Within r2SCAN shifted to the HSE06 gap, CsLiTiF6 (Pbcn) is found to have a direct absorption onset at α = 1 μm⁻¹ of 7.18 eV, a theoretical absorption onset energy minus bandgap of 0.04 eV, a direct absorption onset at α = 10 μm⁻¹ of 7.49 eV, a direct absorption coefficient at 589 nm of 0.00 per μm and a photovoltaic efficiency limit of a 0.5 μm film from direct optical transitions of 0.0 %.